First-principles data

formula	symmetry	system	measured	functional	remark	result
Ga3Sc10Sb3	P-62m	neutral Sc vacancy defect (v_Sc) (next to 3 Ga, 3 Sb and 8 Sc), 32-site supercell	-	DFT (r2SCAN)	-	average outward displacement of the defect's nearest neighbors -0.028 Å; largest displacement of a host atom 0.251 Å
ScIn3GaN5	R3m	neutral N vacancy (next to 3 In and 1 Sc), 30-atom cell, from the pure elements	-	DFT (r2SCAN)	-	ΔE_f 2.04 eV
NiRhMg4	I422	neutral O interstitial defect (O_i), 24-site supercell	-	DFT (PBEsol)	-	average DOS within approximately ±0.4 eV of the Fermi level 0.446 states/eV per atom
inverse Heusler CoFe2Ge	-	Rh-for-Fe substitution (Rh_Fe) (next to 4 Fe and 4 Ge), on 1 of 16 sublattice sites	-	WC	-	average DOS within approximately ±0.4 eV of the Fermi level 0.648 states/eV per atom; spin polarisation in the vicinity of the Fermi level -11.64 %; total spin magnetic moment of the cell 40.79 Bohr magnetons; maximum local spin moment 2.631 Bohr magnetons
Hf5VC2N4	P3m1	neutral N-on-C antisite (next to 3 Hf and 3 V), 48-atom cell	-	DFT (r2SCAN)	doubtful: the cells may differ in a second way, such as a distortion that only some of them made, so their differences needn't come from the stated change	largest displacement of a host atom 0.147 Å
Pd4Si	-	film, in (101) orientation,, approximately 9 Å thick, with Ag on the outermost Pd sites	-	hybrid DFT (HSE06)	-	work function Φ 4.33 eV
Al2MnO4 spinel	Fd-3m	-	ordered moment = 3.7 μB (spinel, for Mn, neutron diffraction)	SCAN	not the ground state	maximum local spin moment 4.461 Bohr magnetons
Mg6Te5Se	C2/m	-	-	DFT (r2SCAN)	-	Θ_D (elastic) 306.5 K
RbHS	P21/m	-	-	hybrid DFT (HSE06)	-	computed largest E_g near the Fermi energy 4.341 eV; computed occupied-unoccupied gap 4.341 eV
Al2ZrSc9	P4/mmm	In-for-Al substitution (In_Al), on 1 of 4 sublattice sites	-	DFT (r2SCAN)	-	ΔE_sub -0.36 eV
Hf8C3N3S2	P-3m1	neutral C-on-S antisite, 48-atom cell	-	rev-vdW-DF2	-	average DOS within approximately ±0.4 eV of the Fermi level 0.260 states/eV per atom
Ti3GeN2	P63/mmc	S-for-N substitution (S_N), on 1 of 16 sublattice sites	-	DFT (r2SCAN)	-	average DOS within approximately ±0.4 eV of the Fermi level 0.456 states/eV per atom
Sc2Ge	P4/nmm	(001) surface, 22.3 Å film	-	DFT (LDA)	-	work function Φ 3.30 eV
Fe3SnGe	R-3m	-	-	DFT (PBEsol)	-	elastic constant C13 59.42 GPa; elastic constant C33 226.7 GPa; elastic constant C44 64.37 GPa; maximum local spin moment 1.971 Bohr magnetons; Poisson's ratio (Voigt–Reuss–Hill average) 0.268; polycrystalline P-wave velocity 5.244 km s⁻¹
Sc3Y3MgSe8	R-3m	neutral antisite Sc on the Se sublattice (Sc_Se) (5-fold site), 30-site supercell	-	BEEF-vdW	-	average DOS within approximately ±0.4 eV of the Fermi level 0.505 states/eV per atom
VHf2S4Se2	P-3m1	neutral vanadium vacancy defect (Va_V), 36-site supercell	-	r²SCAN+D3(BJ)	-	average outward displacement of the defect's nearest neighbors -0.037 Å; largest displacement of a host atom 0.115 Å